First-principles data

compound & symmetry & case & theory & remark & result \\
\hline
surface reaction CH3CCH* + O* ⟶ CH3CC* + OH* on the Mo(321) slab & - & - & harmonic transition-state theory on rev-vdW-DF2 & this method missed its lab check on barriers & log10 of the forward rate constant in site⁻¹ s⁻¹ at 200 °C and unit coverages -0.8; log10 of the forward rate constant in site⁻¹ s⁻¹ at 300 °C and unit coverages 1.6; log10 of the forward rate constant in site⁻¹ s⁻¹ at 400 °C and unit coverages 3.3; log10 of the reverse rate constant in s⁻¹ at 300 °C, per site at unit coverages 4.9 \\
amorphous InGaZnO4 (cooled at 3 K/ps) & - & Ga atom (bonded to 5 O; 3.92 Å from the defect) (the higher in coupling of 2 such) at interstitial H (charge -1; as H on metal; nearest metals Ga at 1.7 Å, Zn at 1.9 Å, Ga at 2.4 Å, Ga at 2.6 Å and Ga at 3.2 Å) & HSE06 on r2SCAN geometries & such values missed their lab check; a learned potential made the glass; usually not the lowest form at this charge & gallium-71 quadrupolar coupling C_Q 8.0 MHz \\
SiH3Cl* → SiH3* + Cl* on the Si-terminated TaSi2(10-12) surface & - & - & rev-vdW-DF2 & not checked against measurements & ΔE_rxn (species adsorbed separately) -0.52 eV \\
monoclinic HfO2, space group P21/c, with Ti substituted on 6.25% of the cation sublattice & - & in-plane cell vectors of the polar phase's (001) plane scaled by -2% biaxial strain, own orientation of lowest energy, one special quasi-random Hf30Ti2O64 cell & HSE06 on r2SCAN+rVV10 geometries & not checked against measurements & calculated band-gap energy (counting any defect levels) 4.79 eV \\
Co(0001) with a quarter monolayer of S & - & - & r2SCAN+rVV10 & the added element's arrangement is assumed & vacuum work function 5.56 eV \\
polar orthorhombic (Pca21) Hf0.5Zr0.5O2 with Al on 6.25% of the cation sites and compensating vacancies on 1.56% of the O sites & - & (001) film at -1% biaxial strain, one quasi-random Hf15Zr15Al2O63 cell, uniform polarization reversal through the tetragonal structure & HSE06 on r2SCAN+rVV10 geometries & not checked against measurements; the tetragonal structure is distorted & polarization reversal barrier 51.9 meV per formula unit \\
ZrO2:Sr (Pca2₁, 3.12% cation-site substitution, 1.56% of O sites vacant for charge balance) & - & (111) film, -3% biaxial strain, Zr31SrO63 SQS cell, single domain, axis 1 = long axis, axis 3 ∥ P (fluorite reference) & DFT-LDA & not checked against measurements & piezoelectric stress constant e33 -3.56 C/m²; piezoelectric stress constant e31 -0.94 C/m²; piezoelectric stress constant e32 -2.68 C/m²; piezoelectric stress constant e15 -0.06 C/m²; piezoelectric stress constant e24 0.77 C/m² \\
(101) surface of α-cristobalite SiO2 with 4.9 Si–H bonds per nm² & - & (dimethylamino)trimethylsilane adsorbed, lateral cell area 1.63 nm², under 10 Pa of gas & transition-state theory on r2SCAN+rVV10 & not checked against measurements & log10 θ_mol,eq (fractional, non-reactive) at 250 °C -9.6 \\
Ni-substituted Pbca Hf0.5Zr0.5O2 (antipolar orthorhombic), Ni/(all cations) = 6.25%, compensating O vacancy site fraction = 3.12% & - & 0 GPa, Hf15Zr15Ni2O62 quasirandom supercell, single configuration & HSE06 on r2SCAN+rVV10 geometries & not checked against measurements & HOMO energy relative to the polar Pca2_1 phase, anion-aligned -0.15 eV; lowest unoccupied level relative to that of the polar Pca21 phase, aligned at the anions -0.23 eV \\
polar orthorhombic (Pca21) Hf0.5Zr0.5O2 & - & (101) film, equibiaxial strain -3%, one SQS realization, cell contents Hf16Zr16O64 & r2SCAN+rVV10 & not checked against measurements & a lattice parameter 5.251 Å; b lattice parameter 4.889 Å; lattice constant c 5.054 Å \\
normal near-interfacial Ge-Ge bond in a nitrided-GeO2-on-Ge structure ((001) orientation) & - & 1.1 Å into the Ge from interface 2, total charge 0, reaction: among the atoms of Ge-Ge + HF, a step that breaks Ge-Ge and F-H and forms Ge-H, Ge-H and Ge-F & r2SCAN meta-GGA & one path at one site in one model; a more direct path may be much lower; not checked against measurements & activation barrier in the forward direction 1.71 eV; activation energy of the reverse reaction 1.15 eV \\
tetragonal P4mm KNbO3(001) ferroelectric capacitor with Pd(001) electrodes under short-circuit boundary conditions & - & 16 cation planes from NbO2 at the bottom to KO at the top, Pd (fcc) strained to the film's in-plane cell, sharp-interface monodomain model, P directed bottom to top after flipping spontaneously & r2SCAN+rVV10 & not checked against measurements; carriers spilled into the film in r2SCAN+rVV10, so barriers and fields reflect a pinned band edge, not the interface & out-of-plane electric field in the film (negative when opposite to the polarization) 1.6 MV/cm \\
C vacancy near the interface of SiO2 on 4H-SiC(11-20) & - & distance to interface 2: 2.2 Å, within 4H-SiC, site coordination: 4 Si & HSE06 hybrid DFT & one site in one model; a metastable level; the defect moves or rebonds away from this site; a charge may be bound only by the small cell; this method missed its lab check; includes rebonding & vertical -2-to--1 level measured from the valence band maximum of 4H-SiC 2.57 eV; Franck-Condon shift in the final state of the -2 → -1 charge transition 0.51 eV; mass-weighted structural difference between the equilibrium geometries in charge states -1 and -2 14.5 amu^½ Å \\
Ga-Zn-O in the amorphous phase (Ga:Zn at. ratio 2:1) & - & O atom (bonded to 2 Ga and 2 Zn; 2.58 Å from the defect) at an O vacancy holding one H (charge -1; as H on metal; the missing O was bonded to 3 Ga; nearest metals Ga at 1.8 Å, Ga at 2.4 Å, Ga at 2.5 Å, Ga at 2.6 Å and Zn at 3.0 Å) & r2SCAN meta-GGA & not checked against measurements; a learned potential made the glass; metals trap two of the electrons, and in HSE06 such forms are almost never as stable as charge +1; without the cell's charged background, about 0.2 eV higher per unit of positive charge; with the core hole its sign may differ & initial-state O 1s core-level binding energy shift relative to the O average in the defect-free film -0.46 eV; initial-state ΔBE(O 1s) vs. the same atom without the defect -0.04 eV \\
Si-O bond cleavage in SiH3-OH by HF in aqueous solution & - & associative attack at 1 molar etchant, with 3 more water molecules included explicitly & PBE0-D3(BJ)/SMD//B3LYP-D4 & this method missed its lab check & ΔG of the reactant complex vs. separated reactants (25 °C) 12.4 kJ/mol; G(first intermediate, adduct) − G(separated reactants) at 25 °C 49.6 kJ/mol; ΔG(separated reactants → adduct Int2) at 25 °C 11.9 kJ/mol; Gibbs energy ΔG of the post-reactive complex relative to the reactants at infinite separation (25 °C) 10.7 kJ/mol \\
CoSi & P2_13 & point defect F_i, lowest-energy site, F coordinated by 2 Si and 2 Co, relative to gas-phase F2 & r2SCAN+rVV10 on rescaled r2SCAN geometries & not checked against measurements & solution energy E_sol excluding zero-point energy 2.83 eV; solution energy including r2SCAN zero-point energy 2.87 eV \\
monoclinic ZrO2 & P2_1/c & point defect Os_Zr, total spin moment of 1 μB in the -3 charge state and 0 μB in the -4 charge state, with a metastable structure in the -4 charge state & HISS & one charge is never the lowest (negative U); it has rearranged away from the named sites; the host also self-traps holes; such values missed their lab check & E_em for hole capture at q = -4 (vertical, if radiative) 5.17 eV \\
Cu & Fm-3m & brittle cleavage parallel to the (110) crystallographic plane, bulk interplanar distance at the cut d = 1.26 Å & r2SCAN meta-GGA & - & number of broken bonds per unit area 66.5 per nm²; elastic stiffness C′_33 (x′_3 along the plane normal) 264 GPa \\
surface reaction Al(CH3)2Cl_ads → Al(CH3)Cl_ads + CH3_ads at the Al/Ni-terminated (110) surface of NiAl & - & - & rev-vdW-DF2 & this method missed its lab check & intrinsic activation energy of the surface step, from the adsorbed reactant 0.27 eV; TS energy vs. gas-phase reactant -0.89 eV \\
second transition state in the aqueous cleavage of the Si-O bond of Si(C2H5)(OH)2-OSiH3 (a cluster model of a low-k film or a silane's monolayer) by water (helped by H3PO4) & - & 3 further explicit waters, etchant at 1 mol/L, associative path; at this point: Si-O breaks and 2 H transfers & B3LYP-D4/C-PCM & - & silicon–oxygen separation along the bond to the leaving group 1.971 Å; magnitude of the imaginary vibrational frequency 299 1/cm \\
rearranged hexagonal La2O3(0001) surface, hydroxylated with OH groups, with 7.5 F/nm² substituted one-for-one for OH & - & 1.20 nm² slab cell & r2SCAN+rVV10 & - & pre-modification mean Bader charge of surface La that becomes bonded to 2 added F 2.15 e; mean Bader charge of surface La bonded to 2 added F, after modification 2.18 e; initial mean bond distance to back-bonded O neighbors, intact bonds, for surface La that takes up 2 added F 2.486 Å; mean La–O back-bond length after modification, intact back bonds of surface La bonded to 2 added F 2.481 Å \\
AlMe3 adsorbed on amorphous Si2N2O with 1.7 NH2, 3.4 OH and 3.4 NH per nm² & - & undissociated, 0.85 molecules/nm² & r2SCAN+rVV10 & not checked against measurements; one small patch, and a learned potential made the glass; the surface is metastable, as it has a lower form & adsorption energy referenced to half a gas-phase Al2Me6 dimer -0.87 eV \\
the gas-phase ion-pair formation e⁻ + Mo(vinyl)F5 → MoF5⁻ + C2H3⁺ + e⁻ & - & - & r2SCAN-D4//ωB97X-D3(BJ) & not checked against measurements & thermochemical threshold at 0 K 7.46 eV \\
the aqueous cleavage of the Si-O bond of SiF3-OGe(OH)3 (a cluster model of SiGe's oxide) by HF & - & 3 further explicit waters, etchant at 1 mol/L, associative path & ωB97M-V/SMD//B3LYP-D4 & this method missed its lab check & Gibbs free energy barrier at 25 °C (largest rise from the reactants or any preceding minimum) 32.6 kJ/mol; log₁₀(k_TST/s⁻¹) per bond (25 °C, [etchant] = 1 M) 7.1; Eyring log(k_2/M⁻¹ s⁻¹) per bond at 25 °C and infinite dilution 7.1 \\
monolayer PtSe2 on monolayer SnS2 in antiparallel AbC AcB stacking & - & bottom-up stacking notation, uppercase anions, strained into a commensurate 1×1 cell & HSE06-D3(BJ) on r2SCAN+rVV10 geometries & not checked against measurements & electrostatic potential difference (vacuum above minus vacuum below) 25.0 mV \\
Ni/θ-TaN(0001) (single adatom, clean Ta-terminated surface) & - & - & rev-vdW-DF2 & the same calculation in r2SCAN+rVV10 missed its lab check on barriers & hopping barrier along the easiest diffusion direction 0.354 eV \\
gas-phase reaction HfCl3(NiPr2) → HfCl3(NHiPr) + propene & - & - & transition-state theory on r2SCAN-D4//PBE0-D3(BJ) & not checked against measurements & log10(k∞/s⁻¹) at 200 °C -13.9; log10(k∞/s⁻¹) at 300 °C -9.0; log10(k∞/s⁻¹) at 400 °C -5.5 \\
added hydrogen atom in amorphous Ti37Al27C36 & - & one cell, ground-state site, nearby Ti at 1.92, 1.99, 2.03 and 2.22 Å & r2SCAN meta-GGA & a learned potential made the glass & H vibrational frequency (frozen host, lowest of three modes) 698 1/cm; ν_2 of H (fixed host, ν_1 ≤ ν_2 ≤ ν_3) 950 1/cm; vibrational frequency ν_max of H (highest of 3 modes, fixed host) 1357 1/cm \\
NbCl5···H2O2 precursor complex on the gas-phase protolysis pathway to Nb(OOH)Cl4 + HCl & - & spin-zero state & ωB97X-D3(BJ) & - & Nb–Cl separation for the bond that undergoes scission in the reaction 2.36 Å; Mayer bond order (MBO) of the Nb–Cl bond cleaved during the reaction 1.01; H–O separation for the bond that undergoes scission in the reaction 0.98 Å; Mayer bond order (MBO) of the H–O bond cleaved during the reaction 0.93; d(Nb–O) for the bond formed by the reaction 2.36 Å; Nb-O Mayer bond order (bond formed by the reaction) 0.34 \\
native copper oxide modeled as Cu2O(100) with 5.6 bridging OH nm⁻² & - & reaction O-H* + Ru(PhEt)(Et-chd) → O-Ru(Et-chd)(PhEt·H)* (Ru(PhEt)(Et-chd) = (1-ethyl-1,4-cyclohexadiene)(ethylbenzene)ruthenium), lateral cell area 1.43 nm², under 10 Pa of gas & transition-state theory on HSE06-D3(BJ)//r2SCAN+rVV10 & r2SCAN+rVV10 missed its lab check on sticking probabilities; a lower path may exist; crowded by its periodic images; the product can fall back, so it assumes a further step that takes 1 s; with estimated vibrations & log10 of net reaction events per site per second at 150 °C, disregarding competing reactions -17.0; log10 of net reaction events per site per second at 250 °C, disregarding competing reactions -16.4; log10 of net reaction events per site per second at 350 °C, disregarding competing reactions -16.3; log10 of net reaction events per site per second at 450 °C, disregarding competing reactions -16.2 \\
shorted MIM capacitor with a wurtzite Al0.75Sc0.25N(0001) dielectric and Mo(110) electrodes & - & single-domain ordered alloy film of 8 cation planes, less abundant cation in zigzag chains, atomically sharp contacts to bcc molybdenum strained to the film & PBEsol with a finer k-mesh on r2SCAN+rVV10 geometries & the same calculation in HSE06 missed its lab check; the electrode is strained by up to 6.3% & Schottky barrier for electrons Φ_Bn (P away from the contact) 1.20 eV; n-type Schottky barrier with polarisation pointing towards the interface 1.92 eV; p-type SBH (polarization away from the interface) 2.46 eV; depth of the valence-band maximum below the electrode Fermi level (P toward the interface) 1.74 eV \\
In2O3 (amorphous) & - & O atom (bonded to 4 In at 2.10 to 2.33 Å), defect-free, melt-quenched sample 3 & LAK on r2SCAN geometries & such values missed their lab check; a learned potential made the glass & ¹⁷O NMR quadrupolar coupling parameter C_Q 2.36 MHz \\